formula & space group & theory & remark & energy of mixing ΔE$_{mix}$ (reference states: CaAl$_{2}$Te$_{4}$ and CaGa$_{2}$Te$_{4}$, both in space group Cccm) [meV atom⁻¹] \\
\hline
monoclinic Ca$_{2}$AlGa$_{3}$Te$_{8}$ & Pm, no. 6 & DFT-HSE06 & doubtful: it includes the strain energy of another functional's geometry & 0.387 \\